formula; case; functional; remark; interaction energy ΔE_int at 0.8 Å [eV]; interaction energy ΔE_int at 0.9 Å [eV]
isolated neutral Se–Re atom pair; lowest electronic state found, relative to the separated-atom limit; scalar-relativistic LDA; not checked against measurements; 511.7; 313.0